With DSH, we obtain for a bromine substitutional on chlorine (site 6 of 6) in monoclinic AlICl6 (P21, monoclinic) (1-in-24 replacement) a calculated largest gap near E_F of 4.806 eV and a calculated electronic gap between occupied and empty levels of 4.806 eV.

With PBEsol, we obtain for a (010)-oriented surface of orthorhombic TlGeI3 (Pnma, orthorhombic) (film 8.6 angstroms in thickness) a calculated min. direct gap of 2.198 eV.

With r2SCAN+rVV10, we obtain for a neutral Ru-on-Al antisite in RuCoAl (F-43m) (24-atom cell, from the pure elements) (remark: doubtful: it includes the strain energy of another functional's geometry) a formation enthalpy of 1.7 eV.

With LDA, we obtain for orthorhombic GeS (Imma, orthorhombic) an electronic DOS in a window of about ±0.4 eV centered on the Fermi energy of 0.084 states/eV per atom.

Calculations on orthorhombic In5GaAs4Sb2 (Pmm2, orthorhombic) with r2SCAN yield a lattice parameter a of 4.374 angstrom, a unit cell dimension b of 4.382 angstrom and a unit-cell edge length c of 18.56 angstrom.

With HSE06, we obtain for a nickel substitutional on iron in monoclinic Rb3FeO3 (C2/m, monoclinic) (1-in-4 replacement) a substitution energy of 2.0 eV.

Calculations on Pt2NiAg (R-3m) with PBEsol yield an electronic DOS in a window of about ±0.2 eV centered on the Fermi energy of 1.173 states/eV per atom, a ⟨v_F⟩ of 3.206 10⁵ m/s, a spin polarization around the Fermi energy of -62.03 %, a Voigt–Reuss–Hill shear modulus of 73.08 GPa, an aggregate Young's modulus Y (VRH) of 197.2 GPa and an elastic stiffness constant C11 of 361.8 GPa.

Calculations on a (10-10)-oriented surface of hexagonal NbCrP (P-62m, hexagonal) (film 5.5 angstroms in thickness) with HSE06 yield a total magnetic moment per atom of 0.6 μ_B/atom.

With MACE-MPA-0 (machine-learned potential), we obtain for a cadmium substitutional on indium in hexagonal LaZnIn (P63mc, hexagonal) (1-in-8 replacement) a substitution energy of 0.5 eV.

With PBEsol, we obtain for a neutral uranium monovacancy in hexagonal UFe3B2 (P6/mmm, hexagonal) (36-atom host supercell) a spin polarization around the Fermi energy of 16.95 %.

Calculations on cubic MgCo (Fd-3m, cubic) with SevenNet-l3i5 (machine-learned potential) yield a formation energy from the elements of 0.0 eV/atom.

With HSE06, we obtain for a (110)-oriented surface of monoclinic Rb2Te5 (C2/m, monoclinic) (film 20.2 angstroms in thickness) a ⟨d_NN⟩ of 3.057 angstrom, a separation of the film's two opposite outermost atomic planes of 18.50 angstrom and a smallest interatomic separation of 2.747 angstrom.

Calculations on orthorhombic Al2In2SbTe3 (Imm2, orthorhombic) with r2SCAN yield an average bond length from Al to its 6 closest atoms of 2.960 angstrom.

Calculations on trigonal InBSb2 (P3m1, trigonal) with MACE-MPA-0 (machine-learned potential) yield a mean atomic volume of 26 Å³/atom.

With rVV10, we obtain for an arsenic substitutional on selenium (site 3 of 3) in trigonal NbMoSe3Te (P-3m1, trigonal) (1-in-18 replacement) a substitution energy of 1.3 eV.

Calculations on a zirconium substitutional on yttrium in cubic YPdZn4 (F-43m, cubic) (1-in-4 replacement) with r2SCAN yield an electronic DOS in a window of about ±0.4 eV centered on the Fermi energy of 0.503 states/eV per atom.